{"compound": "amorphous phase of In-Ga-Zn-O with 2:1:2 cation stoichiometry", "system": "O atom (bonded to 2 In and 1 Ga; 3.44 Å from the defect) at interstitial H (charge -1; as H on metal; nearest metals Zn at 1.6 Å, Ga at 1.8 Å, In at 2.8 Å, In at 3.1 Å and In at 3.3 Å)", "method": "LAK on r2SCAN geometries", "remark": "such values missed their lab check; a learned potential made the glass; usually not the lowest form at this charge", "NQCC C_Q for ¹⁷O [MHz]": 5.38}
{"compound": "amorphous phase of In-Ga-Zn-O with 10:1:1 cation stoichiometry", "system": "O atom (bonded to 3 In and 1 Zn at 2.17 to 2.25 Å), defect-free, melt-quenched sample 5", "method": "r2SCAN with semicore states", "remark": "such values missed their lab check; a learned potential made the glass", "NQCC C_Q for ¹⁷O [MHz]": 3.78}
{"compound": "amorphous In-Ga-Zn oxide (In:Ga:Zn = 1:3:6)", "system": "O atom (bonded to 1 Ga and 2 Zn at 1.90 to 2.01 Å), defect-free, quenched sample 6", "method": "LAK on r2SCAN geometries", "remark": "such values missed their lab check; a learned potential made the glass", "NQCC C_Q for ¹⁷O [MHz]": 4.83}
{"compound": "amorphous Ga-Zn oxide (Ga:Zn = 2:1)", "system": "O atom (bonded to 2 Ga and 1 Zn; 3.57 Å from the defect) at interstitial H (charge -1; as a hydroxyl; nearest metals Ga at 2.4 Å, Zn at 2.7 Å, Ga at 2.8 Å, Ga at 3.0 Å and Ga at 3.0 Å)", "method": "HSE06 on r2SCAN geometries", "remark": "such values missed their lab check; a learned potential made the glass; metals trap two of the electrons", "NQCC C_Q for ¹⁷O [MHz]": 4.67}
{"compound": "amorphous Ga-Zn oxide (Ga:Zn = 1:5)", "system": "O atom (bonded to 4 Zn at 1.87 to 1.96 Å), defect-free, quenched sample 6", "method": "r2SCAN with semicore states", "remark": "such values missed their lab check; a learned potential made the glass", "NQCC C_Q for ¹⁷O [MHz]": -1.55}
{"compound": "amorphous phase of In-Ga-Zn-O with 2:3:1 cation stoichiometry", "system": "O atom (bonded to 1 In, 1 Ga and 1 Zn; 3.45 Å from the defect) at an O vacancy (charge +2; the missing O was bonded to 2 Ga and 1 Zn; nearest metals Zn at 2.2 Å, In at 2.5 Å, Ga at 2.7 Å, Ga at 3.0 Å and Zn at 3.2 Å)", "method": "HSE06 on r2SCAN geometries", "remark": "such values missed their lab check; a learned potential made the glass", "NQCC C_Q for ¹⁷O [MHz]": -2.48}
{"compound": "amorphous gallium-zinc oxide (1:1 Ga:Zn)", "system": "O atom (bonded to 2 Ga and 1 Zn; 3.15 Å from the defect) at interstitial H (charge -1; as H on metal; nearest metals Zn at 1.7 Å, Zn at 1.8 Å, Ga at 3.0 Å, Ga at 3.1 Å and Ga at 3.1 Å)", "method": "LAK on r2SCAN geometries", "remark": "such values missed their lab check; a learned potential made the glass; usually not the lowest form at this charge", "NQCC C_Q for ¹⁷O [MHz]": 4.56}
{"compound": "am-Ga₂O₃", "system": "O atom (bonded to 3 Ga; 3.19 Å from the defect) (the higher in coupling of 2 such) at interstitial H (charge -1; as a hydroxyl; nearest metals Ga at 2.4 Å, Ga at 2.5 Å, Ga at 2.6 Å, Ga at 2.6 Å and Ga at 2.9 Å)", "method": "LAK on r2SCAN geometries", "remark": "such values missed their lab check; a learned potential made the glass; metals trap two of the electrons; includes a lasting rearrangement of the glass", "NQCC C_Q for ¹⁷O [MHz]": 3.62}
{"compound": "amorphous phase of In-Ga-Zn-O with 1:2:1 cation stoichiometry", "system": "O atom (bonded to 2 In and 2 Ga; 3.77 Å from the defect) at interstitial H (charge -1; as H on metal; nearest metals Ga at 1.6 Å, Ga at 1.8 Å, Ga at 2.8 Å, In at 3.0 Å and Ga at 3.2 Å)", "method": "HSE06 on r2SCAN geometries", "remark": "such values missed their lab check; a learned potential made the glass; usually not the lowest form at this charge", "NQCC C_Q for ¹⁷O [MHz]": -2.11}
{"compound": "amorphous indium-zinc oxide (5:1 In:Zn)", "system": "O atom (bonded to 4 In at 2.05 to 2.20 Å), defect-free, melt-quenched sample 5", "method": "LAK on r2SCAN geometries", "remark": "such values missed their lab check; a learned potential made the glass", "NQCC C_Q for ¹⁷O [MHz]": 2.71}
{"compound": "amorphous indium-zinc oxide (1:5 In:Zn)", "system": "O atom (bonded to 1 In and 3 Zn; 2.99 Å from the defect) at an O vacancy holding two H (charge +2; as one H on metal and a hydroxyl; the missing O was bonded to 2 In and 2 Zn; nearest metals Zn at 1.8 Å, In at 2.4 Å, In at 2.4 Å, Zn at 2.8 Å and Zn at 3.6 Å)", "method": "LAK on r2SCAN geometries", "remark": "such values missed their lab check; a learned potential made the glass", "NQCC C_Q for ¹⁷O [MHz]": 1.94}
{"compound": "amorphous In-Ga-Zn oxide (In:Ga:Zn = 5:1:6)", "system": "O atom (bonded to 2 In and 2 Zn; 3.84 Å from the defect) at an O vacancy (charge +2; the missing O was bonded to 2 In and 2 Zn; nearest metals Zn at 2.1 Å, In at 2.2 Å, In at 2.3 Å, Zn at 2.4 Å and Zn at 3.2 Å)", "method": "DFT-r2SCAN", "remark": "such values missed their lab check; a learned potential made the glass", "NQCC C_Q for ¹⁷O [MHz]": 2.82, "quadrupolar asymmetry parameter η_Q": 0.64}
{"compound": "amorphous phase of In-Ga-Zn-O with 3:2:1 cation stoichiometry", "system": "O atom (bonded to 4 In at 2.14 to 2.33 Å), defect-free, melt-quenched sample 7", "method": "LAK on r2SCAN geometries", "remark": "such values missed their lab check; a learned potential made the glass", "NQCC C_Q for ¹⁷O [MHz]": 2.12}
{"compound": "amorphous indium-gallium oxide (1:2 In:Ga)", "system": "O atom (bonded to 1 In and 3 Ga at 1.91 to 2.16 Å), defect-free, melt-quenched sample 5", "method": "LAK on r2SCAN geometries", "remark": "such values missed their lab check; a learned potential made the glass", "NQCC C_Q for ¹⁷O [MHz]": -1.75}
{"compound": "amorphous phase of In-Ga-Zn-O with 5:1:3 cation stoichiometry", "system": "O atom (bonded to 3 In and 1 Zn; 3.68 Å from the defect) at an O vacancy holding one H (charge -1; as H on metal; the missing O was bonded to 3 In and 1 Zn; nearest metals In at 2.0 Å, In at 2.0 Å, Zn at 2.3 Å, In at 2.5 Å and In at 3.7 Å)", "method": "DFT-r2SCAN", "remark": "such values missed their lab check; a learned potential made the glass; it may ionize in a larger cell; metals trap two of the electrons, and in HSE06 such forms are almost never as stable as charge +1", "NQCC C_Q for ¹⁷O [MHz]": 1.49, "quadrupolar asymmetry parameter η_Q": 0.52}
{"compound": "amorphous phase of In-Ga-Zn-O with 1:3:2 cation stoichiometry", "system": "O atom (bonded to 2 In and 1 Ga; 2.63 Å from the defect) at an O vacancy (charge +2; the missing O was bonded to 2 Ga; nearest metals Ga at 1.6 Å, Ga at 2.7 Å, Zn at 2.8 Å, Ga at 3.1 Å and In at 3.5 Å)", "method": "LAK on r2SCAN geometries", "remark": "such values missed their lab check; a learned potential made the glass; includes a lasting rearrangement of the glass", "NQCC C_Q for ¹⁷O [MHz]": 4.90}
{"compound": "amorphous phase of In-Ga-Zn-O with 1:4:1 cation stoichiometry", "system": "O atom (bonded to 3 In and 1 Ga at 2.03 to 2.23 Å), defect-free, melt-quenched sample 7", "method": "LAK on r2SCAN geometries", "remark": "such values missed their lab check; a learned potential made the glass", "NQCC C_Q for ¹⁷O [MHz]": 2.28}
{"compound": "amorphous phase of In-Ga-Zn-O with 4:1:1 cation stoichiometry", "system": "O atom (neighbours In at 2.13 Å (which has 5 O), In at 2.16 Å (5 O), In at 2.29 Å (6 O), In at 2.49 Å (6 O); 3.67 Å from the defect) at an O vacancy holding one H (charge +1; as H on metal; the missing O was bonded to 3 In; nearest metals In at 2.1 Å, In at 2.2 Å, In at 2.9 Å, In at 3.7 Å and In at 3.7 Å)", "method": "LAK on r2SCAN geometries", "remark": "such values missed their lab check; a learned potential made the glass", "NQCC C_Q for ¹⁷O [MHz]": -1.86, "quadrupolar asymmetry parameter η_Q": 0.19}
{"compound": "amorphous In-Ga-Zn oxide (In:Ga:Zn = 1:1:2)", "system": "O atom (bonded to 3 In and 1 Zn at 1.95 to 2.23 Å), defect-free, quenched sample 8", "method": "LAK on r2SCAN geometries", "remark": "such values missed their lab check; a learned potential made the glass", "NQCC C_Q for ¹⁷O [MHz]": -1.60}
{"compound": "amorphous Ga-Zn oxide (Ga:Zn = 5:1)", "system": "O atom (bonded to 3 Ga and 1 Zn; to 2 Ga and 1 Zn without the defect; 2.22 Å from the defect) at an O vacancy holding one H (charge +1; as H on metal; the missing O was bonded to 3 Ga; nearest metals Ga at 1.6 Å, Ga at 1.9 Å, Ga at 2.3 Å, Ga at 3.2 Å and Ga at 3.6 Å)", "method": "DFT-r2SCAN", "remark": "such values missed their lab check; a learned potential made the glass; includes a lasting rearrangement of the glass", "NQCC C_Q for ¹⁷O [MHz]": 4.14, "quadrupolar asymmetry parameter η_Q": 0.42}
{"compound": "amorphous indium-gallium oxide (3:1 In:Ga)", "system": "O atom (bonded to 2 In and 1 Ga; 3.78 Å from the defect) at an O vacancy (charge 0; the missing O was bonded to 3 In and 1 Ga; nearest metals In at 1.7 Å, In at 2.0 Å, Ga at 2.4 Å, In at 2.7 Å and In at 3.6 Å)", "method": "DFT-r2SCAN", "remark": "such values missed their lab check; a learned potential made the glass", "NQCC C_Q for ¹⁷O [MHz]": 5.71, "quadrupolar asymmetry parameter η_Q": 0.55}
{"compound": "amorphous phase of In-Ga-Zn-O with 3:1:1 cation stoichiometry", "system": "O atom (bonded to 3 In and 1 Zn at 1.95 to 2.21 Å), defect-free, melt-quenched sample 6", "method": "LAK on r2SCAN geometries", "remark": "such values missed their lab check; a learned potential made the glass", "NQCC C_Q for ¹⁷O [MHz]": -1.47}
{"compound": "am-InGaZnO₄", "system": "O atom (bonded to 2 In and 1 Zn; 2.90 Å from the defect) at an O vacancy holding one H (charge -1; as H on metal; the missing O was bonded to 3 In; nearest metals In at 1.7 Å, In at 1.8 Å, In at 2.2 Å, Zn at 3.1 Å and In at 3.2 Å)", "method": "HSE06 on r2SCAN geometries", "remark": "such values missed their lab check; a learned potential made the glass; it may ionize in a larger cell; metals trap two of the electrons, and in HSE06 such forms are almost never as stable as charge +1", "NQCC C_Q for ¹⁷O [MHz]": 3.89}
{"compound": "amorphous phase of In-Ga-Zn-O with 1:1:4 cation stoichiometry", "system": "O atom (bonded to 1 In and 3 Zn; 2.84 Å from the defect) at an O vacancy with one H 4.2 Å away (charge -1; as H on metal; the missing O was bonded to 1 In and 3 Zn; the metals nearest to the vacant site are Ga at 1.5 Å, In at 1.8 Å, Zn at 2.5 Å, Zn at 2.6 Å and Zn at 3.3 Å)", "method": "HSE06 on r2SCAN geometries", "remark": "such values missed their lab check; a learned potential made the glass; metals trap two of the electrons, and in HSE06 such forms are almost never as stable as charge +1", "NQCC C_Q for ¹⁷O [MHz]": -1.78}